First-principles data

YZnSn<sub>2</sub> [P4/nmm, #129] | HSE06 | mean atomic volume: 23.2 Å³/atom
HfTa3C4 [Cmmm] | HSE06 | incompressibility: 326 GPa
CdCuZn<sub>2</sub> [P4/mmm, #123] | r²SCAN (remark: doubtful) | Fermi velocity averaged over the Fermi surface: 13.71 10⁵ m/s
La<sub>3</sub>LuO<sub>6</sub> [P3m1, #156], +3.6% uniaxial strain along [0001] | PBEsol (remark: without LO-TO splitting) | maximum zone-center phonon frequency (no LO-TO splitting): 528 1/cm